First-principles data

[r²SCAN] tetragonal Ag3PdGaO4 in P4/nmm: formation energy = -0.60 eV atom⁻¹
[r²SCAN] CrSi3 in P6222: crystal density = 4.36 g/cm^3, signed distance to the hull of all other phases (positive above) = 134 meV atom⁻¹, atomisation energy per atom = 4.44 eV atom⁻¹
[GGA-PBEsol] rhombohedral MgZnAlNbO6 in R3: G = 97 GPa, E = 250 GPa
[r²SCAN+rVV10] rhombohedral MgZn2Ga2P4 in R3m, non-spin-polarized: crystal density = 3.97 g/cm^3, atomisation energy per atom = 3.28 eV atom⁻¹
[r²SCAN] Y5RuRh4H30 in C2/m: V/N = 8.3 A^3/atom
[r²SCAN] orthorhombic GaMo3N5 in Cmcm: formation energy = -0.46 eV atom⁻¹
[r²SCAN] C14 ZrAl2 in P63/mmc: magnetization M = 0.00 μB/atom
[r²SCAN+rVV10] hexagonal Pt4CuSb3 in P63/mmc: V/N = 19.3 A^3/atom
[HSE] trigonal FeGaAlRhO6 in P3m1: V/N = 10.1 A^3/atom
[r²SCAN] monoclinic SrNiAg in P21/m: V/N = 24.0 A^3/atom
[r²SCAN] InAl(BO3)2 in C2: calculated band gap = 3.15 eV
[r²SCAN+U] Sr3NiO5 in C2/m: site magnetic moment (max.) = 1.09 μ_B, magnetization = 0.00 T, absolute value of the spin polarization at EF = 0.00 %, energy of the lowest non-ferromagnetic order relative to the ferromagnetic state = -5 meV per magnetic atom
[r²SCAN] monoclinic In7Si in P21/m: magnetization M = 0.00 μB/atom
[r²SCAN] orthorhombic AlSbO4 in Cmmm: magnetization M = 0.00 μB/atom
[r²SCAN] HfCoRhSn in F-43m: bulk modulus K = 177 GPa
[r²SCAN] rhombohedral FeCo2Ga4 in R-3m: crystal density = 8.18 g/cm^3, atomisation energy per atom = 3.77 eV atom⁻¹, DOS(EF) = 0.453 per eV per atom